DFT results

At the rev-vdW-DF2 level, AlH3Br* + ScBr2* -> AlH2Br* + ScHBr2* on Al/Sc-terminated Al3Sc (111) (remark: further bonds break past the saddle) shows a d(Al–H) at the transition state for the bond being cleaved of 2.73 Å, a H···Sc distance in the TS geometry (bond making) of 2.08 Å, a rigid-slab imaginary frequency at the first-order saddle point, given as a positive number of 348 cm⁻¹, a Q_ads^TS (Bader, net) of -1.36 e and a zero-point energy correction to the forward activation energy of -0.11 eV.

At the rev-vdW-DF2 level, AlH3* → AlH2* + H* on Al/Rh-terminated RhAl(110) shows a d(Al–H) at the transition state for the bond being cleaved of 2.45 Å, a rigid-slab imaginary frequency at the first-order saddle point, given as a positive number of 331 cm⁻¹, a Q_ads^TS (Bader, net) of 0.72 e and a zero-point energy correction to the forward activation energy of -0.04 eV.

At the rev-vdW-DF2 level, cleavage of hydrogen from surface-bound AlH2Cl, with AlHCl and H both staying adsorbed, on θ-CuAl2(001) terminated by aluminum shows a d(Al–H) at the transition state for the bond being cleaved of 2.34 Å, a rigid-slab imaginary frequency at the first-order saddle point, given as a positive number of 118 cm⁻¹, a Q_ads^TS (Bader, net) of -1.22 e and a zero-point energy correction to the forward activation energy of -0.05 eV.

At the rev-vdW-DF2 level, AlHBr2* → AlBr2* + H* on Mo(110) shows a d(Al–H) at the transition state for the bond being cleaved of 2.04 Å, a rigid-slab imaginary frequency at the first-order saddle point, given as a positive number of 449 cm⁻¹, a Q_ads^TS (Bader, net) of -0.29 e and a zero-point energy correction to the forward activation energy of -0.05 eV.

According to rev-vdW-DF2, AlH(CH3)* → Al(CH3)* + H* on Al/Ir-terminated IrAl(110) has a d(Al–H) at the transition state for the bond being cleaved of 2.97 Å, a rigid-slab imaginary frequency at the first-order saddle point, given as a positive number of 348 cm⁻¹, a Q_ads^TS (Bader, net) of 1.11 e and a zero-point energy correction to the forward activation energy of -0.06 eV.

At the rev-vdW-DF2 level, AlHI* → AlI* + H* on Al/Co-terminated CoAl(110) shows a d(Al–H) at the transition state for the bond being cleaved of 2.24 Å, a rigid-slab imaginary frequency at the first-order saddle point, given as a positive number of 335 cm⁻¹ and a Q_ads^TS (Bader, net) of 0.55 e.

According to rev-vdW-DF2, AlH2Cl* → AlHCl* + H* on Cu(111) has a d(Al–H) at the transition state for the bond being cleaved of 1.91 Å, a rigid-slab imaginary frequency at the first-order saddle point, given as a positive number of 123 cm⁻¹, a Q_ads^TS (Bader, net) of 0.23 e and a zero-point energy correction to the forward activation energy of -0.05 eV.

According to rev-vdW-DF2, the surface step AlH3F* + TiF3* → TiHF3* + AlH2F* on the aluminum-terminated (110) face of Al3Ti has a d(Al–H) at the transition state for the bond being cleaved of 2.12 Å, a H···Ti distance in the TS geometry (bond making) of 3.09 Å, a rigid-slab imaginary frequency at the first-order saddle point, given as a positive number of 267 cm⁻¹, a Q_ads^TS (Bader, net) of -3.24 e and a zero-point energy correction to the forward activation energy of -0.05 eV.

At the rev-vdW-DF2 level, AlH3Br* ⟶ AlH2Br* + H* at the Al-terminated (110) facet of γ-phase TiAl shows a d(Al–H) at the transition state for the bond being cleaved of 2.29 Å, a rigid-slab imaginary frequency at the first-order saddle point, given as a positive number of 425 cm⁻¹, a Q_ads^TS (Bader, net) of -1.97 e and a zero-point energy correction to the forward activation energy of -0.07 eV.

At the rev-vdW-DF2 level, cleavage of hydrogen from surface-bound AlHBr2, with AlBr2 and H both staying adsorbed, on Al3Ta(110) terminated by aluminum shows a d(Al–H) at the transition state for the bond being cleaved of 2.60 Å, a rigid-slab imaginary frequency at the first-order saddle point, given as a positive number of 356 cm⁻¹, a Q_ads^TS (Bader, net) of -1.17 e and a zero-point energy correction to the forward activation energy of -0.06 eV.

According to rev-vdW-DF2, AlH2* → AlH* + H* on Ru(0001) has a d(Al–H) at the transition state for the bond being cleaved of 2.44 Å, a rigid-slab imaginary frequency at the first-order saddle point, given as a positive number of 443 cm⁻¹, a Q_ads^TS (Bader, net) of 0.86 e and a zero-point energy correction to the forward activation energy of -0.06 eV.

At the rev-vdW-DF2 level, AlH(N(CH3)3)* → Al(N(CH3)3)* + H* on Pt(111) (remark: the saddle is mainly another motion than the bond's breaking) shows a d(Al–H) at the transition state for the bond being cleaved of 1.63 Å, a rigid-slab imaginary frequency at the first-order saddle point, given as a positive number of 135 cm⁻¹, a Q_ads^TS (Bader, net) of 1.54 e and a zero-point energy correction to the forward activation energy of -0.02 eV.

According to rev-vdW-DF2, the reaction AlH3(N(CH3)3)* → AlH2(N(CH3)3)* + H* on Al/Ni-terminated NiAl(110) precovered with 22.4 Ni per nm² (0.94 nm² cell) has a d(Al–H) at the transition state for the bond being cleaved of 2.10 Å, a rigid-slab imaginary frequency at the first-order saddle point, given as a positive number of 250 cm⁻¹, a Q_ads^TS (Bader, net) of 0.81 e and a zero-point energy correction to the forward activation energy of -0.02 eV.

At the rev-vdW-DF2 level, the reaction AlH2(acac)* → AlH(acac)* + H* on Ir(111) (acac: acetylacetonate) shows a d(Al–H) at the transition state for the bond being cleaved of 2.65 Å, a rigid-slab imaginary frequency at the first-order saddle point, given as a positive number of 48 cm⁻¹, a Q_ads^TS (Bader, net) of 1.10 e and a zero-point energy correction to the forward activation energy of -0.06 eV.

According to rev-vdW-DF2, cleavage of hydrogen from surface-bound AlH(CH3)2, with Al(CH3)2 and H both staying adsorbed, on RuAl(100) terminated by aluminum has a d(Al–H) at the transition state for the bond being cleaved of 3.69 Å, a rigid-slab imaginary frequency at the first-order saddle point, given as a positive number of 271 cm⁻¹, a Q_ads^TS (Bader, net) of -0.41 e and a zero-point energy correction to the forward activation energy of -0.09 eV.